{"compound": "a free-standing (111) film of 5 cation layers cut from polar orthorhombic (Pca21) HfO2", "system": "polar axis c, with 3 H2O taken up on each face and 1 × (H⁺ taken off on the positive face and H⁺ added on the negative face) per 45 Å² cell", "method": "r2SCAN+rVV10", "remark": "the same calculation in HSE06 missed its lab check; sensitive to the arrangement of H; the k-mesh can miss a band edge", "ionisation energy from the bulk band edge (polarisation's positive face) [eV]": 7.05, "ionization energy from the bulk VBM at the negative polar surface [eV]": 6.08}
{"compound": "a free-standing (-101) film of 4 cation layers cut from monoclinic (P21/c) Hf0.5Zr0.5O2", "system": "Hf and Zr in alternate planes, bare", "method": "r2SCAN+rVV10", "remark": "not checked against measurements; the film left that phase as it relaxed, and what it became depends on the search; the k-mesh can miss a band edge", "average ionization potential of the two surfaces [eV]": 6.64, "χ (mean of both faces) [eV]": 2.21, "calculated band gap (counting any surface states) [eV]": 4.43}
{"compound": "free-standing (010) slab of polar orthorhombic (Pca21) ZrO2 with 7 cation layers", "system": "polar axis along c, clean surfaces", "method": "r2SCAN+rVV10", "remark": "not checked against measurements; the k-mesh can miss a band edge", "E_vac − E_VBM at the surface with the higher E_vac [eV]": 7.35, "ionisation energy I measured to the lower of the slab's two vacuum levels [eV]": 7.22, "electron affinity (EA) at the higher-vacuum-level face [eV]": 3.53, "E_EA on the low-vacuum-level side of the slab [eV]": 3.40, "calculated band gap (counting any surface states) [eV]": 3.82}